Computed values

| compound | case | theory | remark | result |
|---|---|---|---|---|
| bare TiN(100) surface | reaction [C7H8N]* + Ru(EtCp)2 → EtCp* + [C7H8N]Ru(EtCp) (Ru(EtCp)2 = bis(ethylcyclopentadienyl)ruthenium) at a full inhibitor layer of p-toluidine (bound by toluidine → C7H8N* + ½ H2; 5.6 per nm²), less one molecule per cell,, A = 1.78 nm², P = 10 Pa | transition-state theory on optB88-vdW//r²SCAN+rVV10 | not checked against measurements; a surface atom is drawn up, over an unknown barrier; an inhibitor lifts off the surface, over an unknown barrier; from a constrained structure, not a true saddle; its electronic state is in doubt; the final products' energy is unknown; with estimated vibrations | log₁₀ of the net reaction rate per surface site (s⁻¹) at 150 °C, side reactions ignored -73.2; log₁₀ of the net reaction rate per surface site (s⁻¹) at 250 °C, side reactions ignored -59.4; log₁₀ of the net reaction rate per surface site (s⁻¹) at 350 °C, side reactions ignored -50.0 |
| molybdenum (110) surface with an ordered (2×1) oxygen adlayer in three-fold hollows at half-monolayer coverage | reaction HfCp(NMe2)3 → Hf(NMe2)3* + C5H5* (HfCp(NMe2)3 = (cyclopentadienyl)tris(dimethylamido)hafnium), supercell area of 1.12 nm² | rev-vdW-DF2//r²SCAN+rVV10 | r2SCAN+rVV10 missed its lab check on barriers; a higher saddle may lie on the way; crowded by its periodic images; the saddle may be that of another motion | activation barrier from the adsorbed state 1.22 eV; ΔE‡ relative to the separated reactants -0.26 eV |
| W(110), with half a layer of O in threefold hollows (2×1) versus methylated amorphous SiO2 (a model of SiOCH), with 2.8 Si-CH3 and 1.4 OH per nm² | initial uptake of bis(ethylcyclopentadienyl)ruthenium with no inhibitor, gas-phase precursor at a pressure of 10 Pa | transition-state theory on r²SCAN+rVV10 (no better than guessing on published processes) | this method missed its lab check on sticking probabilities; first steps on ideal surfaces, not a film's selectivity; one patch of a glass that a learned potential made; the limits are for a further step that takes 1 s or no time; the slab may have a lower form; this approach missed its lab check on selectivity; uptake on O-covered W may be too high; uptake on SiOCH may be too high | lower-bound estimate of lg[R(O-covered W)/R(SiOCH)], T = 150 °C 18.8; upper limit of log10 of the uptake rate on oxygen-covered tungsten over that on SiOCH at 150 °C 22.8 |
| Cl-passivated Si(100)-2×1 surface (one Cl per dimer atom) relative to amorphous SiO2 with 4.1 OH groups per nm² | initial uptake of SnCl4 with no inhibitor, gas-phase precursor at a pressure of 10 Pa | transition-state theory on r²SCAN+rVV10 (no better than guessing on published processes) | this method missed its lab check on sticking probabilities; first steps on ideal surfaces, not a film's selectivity; one patch of a glass that a learned potential made; the limits are for a further step that takes 1 s or no time; the slab has a lower form; this approach missed its lab check on selectivity; uptake on Cl-terminated Si is rough; uptake on SiO2 may be too low | lower limit of the log10 uptake rate ratio (Cl-terminated Si/SiO2) at 250 °C -24.5; lower limit of the log10 uptake rate ratio (Cl-terminated Si/SiO2) at 400 °C -21.8; lower limit of the log10 uptake rate ratio (Cl-terminated Si/SiO2) at 550 °C -20.1; upper bound on log₁₀[r_uptake(Cl-terminated Si)/r_uptake(SiO2)] at T = 250 °C -16.5; upper bound on log₁₀[r_uptake(Cl-terminated Si)/r_uptake(SiO2)] at T = 400 °C -12.6; upper bound on log₁₀[r_uptake(Cl-terminated Si)/r_uptake(SiO2)] at T = 550 °C -10.1 |
| a-SiO2 with a surface OH coverage of 4.1 per nm² | reaction O-H* + Ru(EtCp)2 → O-Ru(EtCp)* + EtCpH (Ru(EtCp)2 = bis(ethylcyclopentadienyl)ruthenium) at a full inhibitor layer of (dimethylamino)dimethyl(3,3,3-trifluoropropyl)silane (bound by SiMe2(C2H4CF3)(NMe2) + H* → SiC5H10F3* + C2H7N; 2.1 per nm²), A = 1.45 nm², P = 10 Pa | transition-state theory on optB88-vdW//r²SCAN+rVV10 | not checked against measurements; an unconfirmed saddle; one patch of a glass that a learned potential made; the separated products may be too high; the slab has a lower form; with estimated vibrations | log₁₀ of the net reaction rate per surface site (s⁻¹) at 150 °C, side reactions ignored -23.5; log₁₀ of the net reaction rate per surface site (s⁻¹) at 250 °C, side reactions ignored -19.6; log₁₀ of the net reaction rate per surface site (s⁻¹) at 350 °C, side reactions ignored -17.0 |
| disordered RuO2/Ru(0001) with 3.8 OH nm⁻², a stand-in for ruthenium's native oxide | reaction O-H* + Hf(NMe2)4 → O-Hf(NMe2)3* + HNMe2 (Hf(NMe2)4 = tetrakis(dimethylamido)hafnium) at a full inhibitor layer of pyridine (bound by pyridine → pyridine*; 1.9 per nm²), supercell area of 1.57 nm² | r²SCAN+rVV10 | not checked against measurements; one patch of a glass that a learned potential made; the reference layer relaxed to a lower form | ΔE‡ relative to the separated reactants -1.65 eV; shift of the transition-state energy by the inhibitor, inhibited less uninhibited surface, each at its best site 1.68 eV; reaction energy with the products still adsorbed, referenced to the separated reactants -2.45 eV; E(separated products) − E(separated reactants) -2.48 eV |
| monoclinic ZrO2(-111), hydroxylated (4.5 bridging OH per nm²) | reaction Ru(C6H6)(chd) → Ru(C6H6)* + chd (Ru(C6H6)(chd) = (benzene)(1,3-cyclohexadiene)ruthenium), A = 1.33 nm², P = 10 Pa | transition-state theory on ωB97M-V//r²SCAN+rVV10 | not checked against measurements | activation energy from the local Arrhenius slope for gaseous product desorption at 250 °C 0.65 eV; common logarithm of k_des in s⁻¹ for the volatile product at 250 °C 10.3 |
| bare Cu(111) surface | HfCl4 adsorbed on a full inhibitor layer of benzoic acid (bound by PhCOOH → C7H5O2* + ½ H2; 5.4 per nm²), less one molecule per cell,, A = 1.48 nm², P = 10 Pa | transition-state theory on r²SCAN+rVV10 | not checked against measurements; with estimated vibrations | lg θeq for molecular adsorption at 250 °C, with no reactions considered -9.9 |
| H/Si(110) (1 H on each first-layer Si) | reaction Si-H* + Si3H8 → Si-SiH3* + SiH3(SiH3), supercell area of 1.25 nm² | ωB97M-V//r²SCAN+rVV10 | not checked against measurements | reaction energy with the products still adsorbed, referenced to the separated reactants -0.43 eV; E(separated products) − E(separated reactants) -0.19 eV; byproduct desorption energy, E_des 0.24 eV |
| bare W(110) | reaction [C3H2N2]H* + MoCl5 → [C3H2N2]MoCl4* + HCl at a full inhibitor layer of imidazole (bound by imidazole → C3H3N2* + ½ H2; 6.1 per nm²), 1.48 nm² cell, gas at 10 Pa | transition-state theory on rev-vdW-DF2//r²SCAN+rVV10 | not checked against measurements; each molecule is taken to wait as the bound ion; from a constrained structure, not a true saddle; with estimated vibrations | log10 of the back-reaction rate constant in s⁻¹ at 400 °C 5.1; log10 of the reactive sticking coefficient at 400 °C -2.5 |
| amorphous HfO2 with 6.7 OH per nm² | tris(methylcyclopentadienyl)yttrium adsorbed on a full inhibitor layer of (dimethylamino)trimethylsilane (bound by SiMe3(NMe2) + H* → SiC3H9* + C2H7N; 2.5 per nm²), less one molecule per cell,, 1.19 nm² cell, gas at 10 Pa | transition-state theory on optB88-vdW//r²SCAN+rVV10 | not checked against measurements; one patch of a glass that a learned potential made; with estimated vibrations | lg θeq for molecular adsorption at 250 °C, with no reactions considered -2.1 |
| wurtzite CoO(0001) with 5.7 bridging OH per nm² (a model of cobalt's native oxide) | reaction O-H* + SiMe2(NMe2)2 → O-SiMe2(NMe2)* + HNMe2 (SiMe2(NMe2)2 = bis(dimethylamino)dimethylsilane), 1.40 nm² cell, gas at 10 Pa | transition-state theory on optB88-vdW//r²SCAN+rVV10 | r2SCAN+rVV10 missed its lab check on sticking probabilities; a lower path may exist; includes a rearrangement of the surface; this method nearly closes the oxide's gap; with estimated vibrations | log₁₀ of the net reaction rate per surface site (s⁻¹) at 150 °C, side reactions ignored -2.2; log₁₀ of the net reaction rate per surface site (s⁻¹) at 250 °C, side reactions ignored -2.3; log₁₀ of the net reaction rate per surface site (s⁻¹) at 350 °C, side reactions ignored -2.4; log₁₀ of the net reaction rate per surface site (s⁻¹) at 450 °C, side reactions ignored -2.5 |
| amorphous WO3 with 4.1 OH per nm² (a model of tungsten's native oxide) | H2 adsorbed on a full inhibitor layer of trimethoxy(propyl)silane (bound by Si(nPr)(OMe)3 + H* → SiC5H13O2* + CH4O; 2.0 per nm²), 1.46 nm² cell | rev-vdW-DF2//r²SCAN+rVV10 | r2SCAN+rVV10 missed its lab check on layers' densities and losses; one patch of a glass that a learned potential made | adsorption energy for molecular (undissociated) adsorption, negative if favorable -0.06 eV |
| bare Ru(0001) surface | reaction Ni(dmap)2 → Ni(dmap)* + dmap* (Ni(dmap)2 = bis(1-dimethylamino-2-propoxo)nickel), supercell area of 1.57 nm² | RPBE//r²SCAN+rVV10 | not checked against measurements | E(adsorbed products) − E(separated reactants), with the surface annealed -0.73 eV |
| Mo native oxide, modeled as a-MoO3 with 4.1 OH/nm² | reaction O-H* + HfCl4 → O-HfCl3* + HCl at a full inhibitor layer of pyridine (bound by pyridine → C5H4N* + H*; 2.0 per nm²), supercell area of 1.46 nm² | HSE06-D3(BJ)//r²SCAN+rVV10 | not checked against measurements; one patch of a glass that a learned potential made | E(separated products) − E(separated reactants) -0.89 eV |
| a-InGaZnO4 with a surface OH coverage of 6.9 per nm² | reaction [C6H6N]* + Ru(tmm)(CO)3 → [C6H6N]Ru(tmm)(CO)2* + CO (Ru(tmm)(CO)3 = tricarbonyl(trimethylenemethane)ruthenium) at a full inhibitor layer of aniline (bound by aniline + OH* → C6H6N* + H2O; 4.3 per nm²), A = 1.16 nm², P = 10 Pa | transition-state theory on r²SCAN+rVV10 | not checked against measurements; from a constrained structure, not a true saddle; one patch of a glass that a learned potential made; the final products' energy is unknown; the slab has a lower form; with estimated vibrations | log₁₀ of the net reaction rate per surface site (s⁻¹) at 150 °C, side reactions ignored -42.1; log₁₀ of the net reaction rate per surface site (s⁻¹) at 250 °C, side reactions ignored -34.2; log₁₀ of the net reaction rate per surface site (s⁻¹) at 350 °C, side reactions ignored -28.8 |